B3LYP-D4/C-PCM with 12 explicit outer waters gives aqueous [Y(C5H7O2)(H2O)6]²⁺ (dodecahedral, singlet, ligand bound by 2 carbonyl O; ligand, in any protonation state: acetylacetonate) a mean bond length from Y to the ligand's carbonyl O of 2.346 Å, a mean bond length from Y to water of 2.426 Å, a number of hydrogen bonds donated to the outer waters of 11 and a number of hydrogen bonds accepted from the outer waters of 5.